| Formula | Case | Method | Remark | Result |
|---|---|---|---|---|
| Zr(OH)⁻ formation through loss of neutral OH in DEA to gaseous Zr(OH)2 | - | B2GP-PLYP-D3(BJ)//ωB97X-D3(BJ) | not checked against measurements; a ground state's spin is unsure; spin-contaminated | thermochemical onset at 0 K 5.10 eV |
| interstitial H atom close to the interface of a-Al2O3 with bixbyite-type In2O3(001) | 4.9 Å deep in the amorphous Al2O3 measured from interface #2, number of bonds: 1 to O for charge +1 e, 2 to Al for charge -1 e | TASK | one site in one model; shallow levels aren't counted | charge state q of lowest formation energy for E_F from VBM to CBM of bixbyite In2O3 1 e |
| bare TiN(100) | C atom (in C3H5O2; bonded to 2 O and C) of reacted EtCOOH (split into C3H5O2 (on Ti) and H (on Ti)), coverage 0.86 per nm² | r2SCAN+rVV10 | other products may be lower | C-O bond length (min) 1.26 Å; largest bond length d(C–O) 1.27 Å; C–C bond length 1.51 Å; vertical position with respect to the top non-H surface atom prior to adsorption 2.6 Å |
| InGaZnO4 with an amorphous structure | Ga atom (neighbours O at 1.84, 1.88, 2.01 and 2.02 Å; H at 1.67 Å; nearest metal Zn at 3.11 Å; 1.67 Å from the defect) at an O vacancy holding one H (charge -1; as H on metal; the missing O was bonded to 1 In, 1 Ga and 2 Zn; nearest metals Ga at 1.7 Å, Zn at 2.0 Å, Zn at 2.4 Å, In at 3.1 Å and Ga at 3.2 Å) | LAK on r2SCAN geometries | such values missed their lab check; a learned potential made the glass; it may ionize in a larger cell; metals trap two of the electrons, and in HSE06 such forms are almost never as stable as charge +1 | gallium-71 quadrupolar coupling C_Q 22.7 MHz; asymmetry parameter η of the electric field gradient tensor 0.40 |
| clean RuAl(110) surface | C atom (bonded to H and 2 C; one of 4 alike) of intact adsorbed MgCp2, coverage = 1.00/nm2 | RPBE ΔSCF on r2SCAN+rVV10 geometries | its lab check passed, but had no case like this; partly dissociated, with a bond stretched by over 18%; at best metastable, as a reacted form is lower | binding energy of the C 1s photoemission line (zero at the Fermi level, calibrated using one measured line) 283.88 eV |
| a free-standing (110) film of 8 cation layers cut from monoclinic (P21/c) ZrO2 | at +3% biaxial strain, bare | HSE06 on r2SCAN+rVV10 geometries | this method missed its lab check; the k-mesh can miss a band edge | ionization energy (IE) from the bulk VBM to the mean vacuum level of the two faces 6.73 eV |
| Si27C18O45H54 supercell representing low-k OSG (SiCOH) with 2 terminal methyls per 3 Si | reaction Si-O + HCl → Si-Cl + H-O of one molecule with one Si-O bond, for one reaction site picked to give a low-energy product, where O joining 2 Si at 140° is displaced from Si bonded to 3 O and 1 C, breaking a 1.64 Å bond | r2SCAN+rVV10 | the glass is a bond-switching model | ZPE correction to the energy of the reactant complex (relative to the isolated molecule and pristine glass) 0.05 eV; ZPE correction to ΔE_rxn (relative to the separated gas molecule and glass) 0.13 eV |
| silicon (100) surface, 2×1 dimer reconstruction, with one hydrogen atom on each dimer atom | reaction Hf(MeCp)2Me2 → Hf(MeCp)2Me* + Me* (opening one of the surface's Si-Si bonds; Hf(MeCp)2Me2 = dimethylbis(methylcyclopentadienyl)hafnium), 1.18 nm² surface unit cell | HSE06-D3(BJ)//r2SCAN+rVV10 | not checked against measurements; a structure isn't fully relaxed | final-state energy with products adsorbed, relative to reactants at infinite separation -0.66 eV |